First-principles data

tetragonal Mo3Nb2Ta(101) surface (space group No. 123), 6.1 Å film; hybrid DFT (HSE06); workfunction 3.7 eV
monoclinic BiAg5Te6(010) surface (space group No. 12), 6.2 Å film; DFT (PBEsol); workfunction 4.8 eV
tetragonal Zn5CuAg4(110) surface (space group No. 123), 8.3 Å film; DFT (PBEsol); workfunction 4.6 eV
monoclinic Sn2NiCu2Au(100) surface (space group No. 12), 13.0 Å film; WC; workfunction 4.5 eV
MgZr2 (space group C2/m), (10-11) surface, 8.2 Å film; DFT (r2SCAN); workfunction 3.8 eV
tetragonal Ag5ScY4(101) surface (space group No. 123), 10.3 Å film; hybrid DFT (HSE06); workfunction 3.5 eV
trigonal TlBaAs(11-20) surface (space group No. 156), 4.6 Å film; DFT (LDA) (remark: doubtful); workfunction 3.4 eV
tetragonal Mn2La2O3Se2(100) surface (space group No. 139), 6.0 Å film; DFT (PBEsol) (remark: not the ground state); workfunction 3.0 eV
monoclinic PdFeSb4(001) surface (space group No. 14), 9.6 Å film; DFT (r2SCAN); workfunction 4.4 eV
tetragonal Al4NiPtIr2(110) surface (space group No. 99), 6.2 Å film; DFT (r2SCAN); workfunction 5.0 eV
tetragonal Zn2Ag2Sr(100) surface (space group No. 129), 8.9 Å film; DFT (PBEsol); workfunction 3.5 eV
TaH2, (111) film, about 10 Å thick, with O for the outermost H; DFT (r2SCAN); workfunction 4.9 eV
tetragonal ZnPtRhTi(100) surface (space group No. 119), 10.0 Å film; DFT (r2SCAN); workfunction 4.6 eV
Au4SrBa, (100)-oriented slab, about 7 Å thick ({11-20} on the underlying hexagonal axes), with Ni for the outermost Au; vdW-DF-C09; workfunction 2.5 eV
AuCuSn2 (space group P-3m1), (10-10) surface, 7.3 Å film; DFT (PBEsol); workfunction 4.3 eV
Ba9In4 (space group I4/m), (101) surface, 5.4 Å film; DFT (LDA); workfunction 0.5 eV
tetragonal Cu5Ni2Pt(100) surface (space group No. 139), 7.2 Å film; DFT (r2SCAN); workfunction 4.9 eV
SnIn5Au3, (010)-oriented slab, about 14 Å thick ({110} on the underlying cubic axes), with Al for the outermost In; DFT (PBEsol); workfunction 4.4 eV
HfCuZn (space group P-62m), (10-10) surface, 11.7 Å film; BLYP; workfunction 3.1 eV
trigonal Nb2CSSe (space group No. 156), isolated sheet, 2 layers; r2SCAN+D3(BJ) (remark: doubtful); workfunction 5.2 eV
ScTe4, (100) film, about 13 Å thick, with S for the outermost Te; HSE12s+SOC; workfunction 5.6 eV
Ag13In2 (space group P-1), (100) surface, 9.9 Å film; hybrid DFT (HSE06); workfunction 4.1 eV
BaAgSi, (11-20) film, about 11 Å thick (on the ordered crystal's own axes); DFT (PBEsol); workfunction 3.2 eV
AuAg (space group P-6m2), (11-20) surface, 7.1 Å film; r2SCAN+rVV10; workfunction 4.7 eV
rhombohedral Au3Ba4(10-11) surface (space group No. 166), 9.4 Å film; hybrid DFT (HSE06); workfunction 2.5 eV
monoclinic Al4Cu5Ni(010) surface (space group No. 8), 6.1 Å film; DFT (r2SCAN); workfunction 4.7 eV
La2Zn6Ge3 (space group P-62m), (10-10) surface, 6.6 Å film; hybrid DFT (HSE06); workfunction 3.2 eV
rhombohedral Ni6W7(10-11) surface (space group No. 166), 12.2 Å film; hybrid DFT (HSE06); workfunction 4.6 eV
Pd2Cr2C, (10-11)-oriented slab, about 7 Å thick (on the ordered crystal's own axes), with Fe for the outermost Cr; HSEsol (remark: doubtful); workfunction 4.7 eV
hexagonal In2Mg(10-10) surface (space group No. 189), 4.8 Å film; DFT (PBEsol); workfunction 3.8 eV
tetragonal Al3Fe2(001) surface (space group No. 139), 7.1 Å film; DFT (LDA); workfunction 3.4 eV
Zr3Ti3GeSi2 (space group P-62m), (10-10) surface, 18.2 Å film; DFT (r2SCAN); workfunction 3.6 eV